DFT results

Q: What does GGA-PBEsol give for the band of the Si-O stretch of OH bonded to Si (mixed with the bend of OH bonded to Si; motion of the slab's own bonds; 5 modes per cell) at the reacting site before the step O-H* + Ir(EtCp)(cod) → O-Ir(cod)* + EtCpH (cod = 1,5-cyclooctadiene) on α-cristobalite SiO2(101) with 4.9 single silanols per nm² (1.6 nm² cell) (remark: such values missed their lab check in r2SCAN+rVV10)?
A: The harmonic wavenumber (intensity-weighted mean) is 905 cm-1.